With r2SCANh, we obtain for ZnCd2MgO4 [#74] a calculated least direct gap of 1.82 eV, a calculated band gap with spin-orbit coupling of 1.82 eV, a density of 7.04 g/cm³ and an energy above competing phases of 78 meV/atom.

With HSE06 hybrid DFT, we obtain for Li8Cs2Se3S2 [#139] a net magnetic moment of 0.0 μB/atom.

With r2SCAN meta-GGA, we obtain for lutetium(III) selenide [#2] (remark: with most of the surface rearranged) a mean surface energy of the equilibrium shape of 0.27 J/m², a share of the equilibrium shape on its main form of face of 66 %, a flatness of the equilibrium shape of 3.63, an elongation of the equilibrium shape of 1.27, a sphericity of the equilibrium shape of 0.64 and a formation energy of a 5 nm particle of -1.974 eV per atom.

Calculations on Cd2HgMgSe4 [#121] with r2SCAN+rVV10 yield a density of 5.70 g/cm³, an energy above competing phases of 18 meV/atom and a cohesive energy of 2.78 eV/atom.

With r2SCAN meta-GGA, we obtain for the (10-1) Zr2HfC2 surface [#15] a surface energy of 1.8 J/m2.

With r2SCAN meta-GGA, we obtain for NbZrHf2RbN5 [#160] a shear modulus of 102 GPa and a Young's modulus of 258 GPa.

Calculations on TaTl2F7 [#14] with r2SCAN meta-GGA yield a calculated band gap of 5.1 eV.

Calculations on the (110) surface of Sc2SiAs [I41/amd] with r2SCAN meta-GGA yield a surface energy of 0.9 J/m2.